First-principles data

r2SCAN+rVV10 gives a surface Al atom (bonded to 3 O, and to P of the adsorbate; 0.3 Å above the adsorbate-free surface's top heavy atom) beside intact adsorbed PH3 on bare (0001) surface of α-Al2O3 (coverage = 0.73/nm2) an interatomic distance between bonded Al and O atoms of 1.71 Å and a substrate–adsorbate bond distance d(Al–P) of 2.47 Å.

r2SCAN+rVV10 predicts that an Al atom (bonded to 3 O) of gaseous trimethoxoaluminium (Al(OMe)3) (gas phase, single molecule) has an interatomic distance between bonded Al and O atoms of 1.68 Å.

r2SCAN+rVV10 predicts that an Al atom (in C9H23Al2O2; bonded to 2 O and C, and to O of the surface) of the adsorbed product of the step O-SiMe3* + [AlMe2(OiPr)]2 → O-Al2Me3(OiPr)2* + SiMe4 (earlier: SiMe3(NMe2) binds at O-H and loses NMe2 as HNMe2) on (101) surface of α-cristobalite SiO2 with a single-silanol density of 4.9 nm⁻² (coverage = 0.61/nm2) (remark: the product may have lower forms) has an interatomic distance between bonded Al and O atoms of 1.82 Å, an interatomic distance between bonded Al and C atoms of 1.95 Å, a d(Al–O_surf) of 1.72 Å and a height relative to the topmost heavy atom of the surface before adsorption of 1.4 Å.

r2SCAN+rVV10 predicts that an Al atom (in CH4AlO; bonded to O and C, and to 2 O of the surface) of the adsorbed product of the step O-AlMe2* + H2O → O-AlMe(OH)* + CH4 (earlier: AlMe3 monomer binds at O-H and loses Me as CH4) on a-InGaZnO4 with OH coverage of 6.9 nm⁻² (coverage = 0.86/nm2) (remark: one small patch, and a learned potential made the glass; the surface is metastable, as it has a lower form; the product may have lower forms) has an interatomic distance between bonded Al and O atoms of 1.74 Å, an interatomic distance between bonded Al and C atoms of 1.95 Å, a shortest adsorbate–surface Al–O distance of 1.81 Å, a largest Al(adsorbate)–O(surface) bond distance of 1.83 Å and a height relative to the topmost heavy atom of the surface before adsorption of 0.3 Å.

PBEsol at r2SCAN's lattice predicts that an Al atom occupying a Si lattice site (Al_Si) in sinoite (Si2N2O) (C1 geometry, q = -1) has a bond length r(Al–O) in the defect centre of 1.724 Å.

r2SCAN+rVV10 predicts that an Al atom (bonded to O and 2 C, and to O of the surface) of intact adsorbed AlMe2(OiPr) on Si(100)-(2×1) with every dimer capped by one OH and one H, the OH groups aligned on one side of the row (coverage = 0.85/nm2) has an interatomic distance between bonded Al and O atoms of 1.76 Å, an interatomic distance between bonded Al and C atoms of 1.96 Å, a d(Al–O_surf) of 1.94 Å and a height relative to the topmost heavy atom of the surface before adsorption of 1.4 Å.